Simulation summary

Task: estimate the r2SCAN result for CaGe2O5 [Pbam].
Answer: mean linear thermal expansion (100 K) 2.3 ppm/K, mean linear thermal expansion (200 K) 5.3 ppm/K, mean linear thermal expansion (300 K) 7.1 ppm/K, mean linear thermal expansion (400 K) 8.0 ppm/K, mean linear thermal expansion (500 K) 8.5 ppm/K and mean linear thermal expansion (700 K) 9.0 ppm/K

Q: What does r2SCAN give for monoclinic Al3GaN4 [#8]?
A: The mean linear thermal expansion (200 K) is 1.8 ppm/K, the mean linear thermal expansion (300 K) is 3.3 ppm/K, the mean linear thermal expansion (400 K) is 4.2 ppm/K, the mean linear thermal expansion (500 K) is 4.8 ppm/K, the mean linear thermal expansion (700 K) is 5.4 ppm/K and the mean linear thermal expansion (1000 K) is 5.7 ppm/K.

Q: What does r2SCAN give for Ti2GeSi [P21/m]?
A: The mean linear thermal expansion (100 K) is 4.2 ppm/K, the mean linear thermal expansion (200 K) is 7.8 ppm/K, the mean linear thermal expansion (300 K) is 9.1 ppm/K, the mean linear thermal expansion (400 K) is 9.6 ppm/K, the mean linear thermal expansion (500 K) is 9.9 ppm/K and the mean linear thermal expansion (700 K) is 10.2 ppm/K.

Task: estimate the r2SCAN+rVV10 result for chalcopyrite Sb2SnZn.
Answer: mean linear thermal expansion (100 K) 4.0 ppm/K, mean linear thermal expansion (200 K) 6.2 ppm/K, mean linear thermal expansion (300 K) 6.8 ppm/K, mean linear thermal expansion (400 K) 7.0 ppm/K, mean linear thermal expansion (500 K) 7.1 ppm/K and mean linear thermal expansion (700 K) 7.2 ppm/K

Q: What does r2SCAN give for cubic Gd2O7Ru2 [#227]?
A: The mean linear thermal expansion (1000 K) is 9.2 ppm/K and the mean linear thermal expansion (1300 K) is 9.3 ppm/K.

Q: What does r2SCAN give for aeschynite-type CaO6Ta2?
A: The mean linear thermal expansion (100 K) is 3.7 ppm/K, the mean linear thermal expansion (200 K) is 6.7 ppm/K, the mean linear thermal expansion (300 K) is 8.1 ppm/K, the mean linear thermal expansion (400 K) is 8.8 ppm/K, the mean linear thermal expansion (500 K) is 9.2 ppm/K and the mean linear thermal expansion (700 K) is 9.6 ppm/K.

Q: What does r2SCAN give for orthorhombic B2CoMo2 [#71]?
A: The mean linear thermal expansion (100 K) is 2.2 ppm/K, the mean linear thermal expansion (200 K) is 4.6 ppm/K, the mean linear thermal expansion (300 K) is 5.8 ppm/K, the mean linear thermal expansion (400 K) is 6.4 ppm/K, the mean linear thermal expansion (500 K) is 6.8 ppm/K and the mean linear thermal expansion (700 K) is 7.2 ppm/K.

Task: estimate the r2SCAN result for Ta4AlC3 [P63/mmc].
Answer: mean linear thermal expansion (100 K) 3.1 ppm/K, mean linear thermal expansion (200 K) 4.7 ppm/K, mean linear thermal expansion (300 K) 5.6 ppm/K, mean linear thermal expansion (400 K) 6.1 ppm/K, mean linear thermal expansion (500 K) 6.4 ppm/K and mean linear thermal expansion (700 K) 6.6 ppm/K
As measured, it has a linear thermal expansion coefficient of 8.2 10⁻⁶/K (413 MAX phase, polycrystal, dilatometry).

Task: estimate the r2SCAN result for WMo [Fd-3m].
Answer: mean linear thermal expansion (1000 K) 4.9 ppm/K and mean linear thermal expansion (1300 K) 4.9 ppm/K

Q: What does r2SCAN give for Ruddlesden-Popper O4Sr2Ti?
A: The mean linear thermal expansion (100 K) is 6.3 ppm/K, the mean linear thermal expansion (200 K) is 9.6 ppm/K, the mean linear thermal expansion (300 K) is 11.1 ppm/K, the mean linear thermal expansion (400 K) is 11.8 ppm/K, the mean linear thermal expansion (500 K) is 12.1 ppm/K and the mean linear thermal expansion (700 K) is 12.5 ppm/K.
Experimentally, it has a linear thermal expansion coefficient of 12.7 10⁻⁶/K (K2NiF4 type, along c, 298 to 1273 K).

Q: What does r2SCAN give for LiNbO3-type O3TiZn?
A: The mean linear thermal expansion (100 K) is 3.2 ppm/K, the mean linear thermal expansion (200 K) is 6.3 ppm/K, the mean linear thermal expansion (300 K) is 7.8 ppm/K, the mean linear thermal expansion (400 K) is 8.5 ppm/K, the mean linear thermal expansion (500 K) is 8.9 ppm/K and the mean linear thermal expansion (700 K) is 9.3 ppm/K.

Q: What does r2SCAN give for C15 NbCr2 [Fd-3m]?
A: The mean linear thermal expansion (100 K) is 2.9 ppm/K, the mean linear thermal expansion (200 K) is 5.0 ppm/K, the mean linear thermal expansion (300 K) is 5.6 ppm/K, the mean linear thermal expansion (400 K) is 5.9 ppm/K, the mean linear thermal expansion (500 K) is 6.0 ppm/K and the mean linear thermal expansion (700 K) is 6.1 ppm/K.

Task: estimate the r2SCAN result for beta-BMn.
Answer: mean linear thermal expansion (1000 K) 9.8 ppm/K and mean linear thermal expansion (1300 K) 10.0 ppm/K

Q: What does r2SCAN give for monoclinic AlGa3N4 [#6]?
A: The mean linear thermal expansion (1000 K) is 5.8 ppm/K and the mean linear thermal expansion (1300 K) is 6.0 ppm/K.

Q: What does r2SCAN+U give for orthorhombic Mn3O8V2?
A: The mean linear thermal expansion (100 K) is 3.8 ppm/K, the mean linear thermal expansion (200 K) is 6.9 ppm/K, the mean linear thermal expansion (300 K) is 8.2 ppm/K, the mean linear thermal expansion (400 K) is 8.8 ppm/K, the mean linear thermal expansion (500 K) is 9.2 ppm/K and the mean linear thermal expansion (700 K) is 9.5 ppm/K.

Q: What does r2SCAN+rVV10 give for tetragonal Ba4In2S5Te2 [#127]?
A: The mean linear thermal expansion (100 K) is 12.7 ppm/K, the mean linear thermal expansion (200 K) is 15.2 ppm/K, the mean linear thermal expansion (300 K) is 15.9 ppm/K, the mean linear thermal expansion (400 K) is 16.1 ppm/K, the mean linear thermal expansion (500 K) is 16.3 ppm/K and the mean linear thermal expansion (700 K) is 16.4 ppm/K.